an Ir1 Zn8(100) slab (#139) (16.3-Å-thick slab) was studied in DFT-PBEsol, where its density of states within about 0.2 eV of the Fermi energy equals 0.332 states/eV per atom.